Simulation summary

Boltzmann transport at a constant relaxation time (r²SCAN's bands fitted to HSE06's, with spin-orbit coupling) predicts that NbPtAl (F-43m) (temperature: 300, bands: hse06, doping: 20) has a CRTA Seebeck coefficient α at a p-type carrier density of 10²⁰ cm⁻³ and 300 K of 95 uV/K, a conductivity effective mass at a hole concentration of 10²⁰ cm⁻³ and 300 K of 0.31 m₀, a complexity factor (p-type, 10²⁰ carriers/cm³, 300 K) of 3.6, a power factor S²σ at optimal hole doping at 300 K for a relaxation time of 10 fs of 7.0 μW/(cm K²), a peak thermoelectric power factor (PF) for holes along the most favourable axis at 300 K with a constant relaxation time of 10 fs of 7.0 μW/(cm K²) and a p-type power factor anisotropy at 300 K (best-axis peak over worst-axis value at the same doping) of 1.0.

Boltzmann transport at a constant relaxation time (r²SCAN's bands fitted to HSE06's, with spin-orbit coupling) gives HfAl₄C₄ (P3̄m1) (temperature: 300, bands: hse06, doping: 20) a CRTA Seebeck coefficient α at a p-type carrier density of 10²⁰ cm⁻³ and 300 K of 237 uV/K, a conductivity effective mass at a hole concentration of 10²⁰ cm⁻³ and 300 K of 1.46 m₀, a complexity factor (p-type, 10²⁰ carriers/cm³, 300 K) of 2.7, a power factor S²σ at optimal hole doping at 300 K for a relaxation time of 10 fs of 14.3 μW/(cm K²), a peak thermoelectric power factor (PF) for holes along the most favourable axis at 300 K with a constant relaxation time of 10 fs of 16.3 μW/(cm K²) and a p-type power factor anisotropy at 300 K (best-axis peak over worst-axis value at the same doping) of 1.6.

a constant relaxation time in r²SCAN with spin-orbit coupling predicts that HgCdIn4Se8 (F-43m) (temperature: 300, doping: 20) has a CRTA Seebeck coefficient α at a p-type carrier density of 10²⁰ cm⁻³ and 300 K of 307 uV/K.